Calculated properties

compound, space group, theory, elastic constant C13 [GPa], elastic constant C33 [GPa], elastic constant C44 [GPa], Poisson's ratio (Hill average), longitudinal speed of sound in a polycrystal [km/s], transverse speed of sound in a polycrystal [km/s]
ordered Cd0.75Zn0.25Se, "R3m, No. 160", DFT-LDA, 50.82, 103.8, 12.12, 0.393, 3.852, 1.617